With r2SCAN meta-GGA, we obtain for CaMgGe4O10 (Pmc21) an average distance d_avg from Mg to the 8 nearest atoms of 2.380 Å.

With r2SCAN meta-GGA, we obtain for Ir8Mg5CdSi2 (Amm2) an average distance d_avg from Mg to the 8 nearest atoms of 2.661 Å.